[PET-OMAD-S (machine-learned potential)] NaBiS2(100) in Fdd2, No. 43, t_film = 4.1 Å: surface energy γ = 0.3 J/m²
[PET-OMat-S+D3(BJ) (machine-learned potential)] RbNaHI(110) in P4mm, No. 99, t_film = 6.1 Å: surface energy γ = 0.2 J/m²
[DFT (PBEsol)] Nb2Mo3(010) in C2/m, No. 12, t_film = 13.5 Å: surface energy γ = 2.9 J/m²
[SevenNet-0 (machine-learned potential)] NiSi2 in Fm-3m, (110) surface, 7.7 Å film: surface energy γ = 0.9 J/m²
[DFT (PBEsol)] Ga2AlP3(100) in Imm2, No. 44, t_film = 3.9 Å: surface energy γ = 0.7 J/m²
[DFT (PBE)] B32 LiZn(111), t_film = 10.7 Å: surface energy γ = 0.7 J/m²
[MACE-MPA-0+D3(BJ) (machine-learned potential)] Na2S(001) in Pnma, No. 62, t_film = 4.2 Å: surface energy γ = 0.6 J/m²
[MACE-MPA-0 (machine-learned potential)] ZrGeO4(100) in Cmmm, No. 65, t_film = 6.5 Å: surface energy γ = 0.5 J/m²